First-principles data

We ran DFT (LDA) on Hf0.5Zr0.5O2:Sr (Pca2₁, 3.12% cation-site substitution, 1.56% of O sites vacant for charge balance) (film constrained in plane to the (111) net of the polar phase, biaxially strained by -3%, own lowest-energy orientation, alloy modeled by one Zr16Hf15SrO63 SQS) (remark: not checked against measurements) and found that its relative energy with respect to the ferroelectric Pca2_1 film is -0.2 meV per formula unit.

We ran HSE06 on r2SCAN+rVV10 geometries on antipolar orthorhombic (Pbca) Hf0.5Zr0.5O2 doped with 6.25 cat.% Lu, charge-compensated by oxygen vacancies on 1.56% of the O sites (film constrained in plane to the (001) net of the polar phase, biaxially strained by 0%, own lowest-energy orientation, alloy modeled by one Hf15Zr15Lu2O63 SQS) (remark: not checked against measurements) and found that its relative energy with respect to the ferroelectric Pca2_1 film is -6.6 meV per formula unit.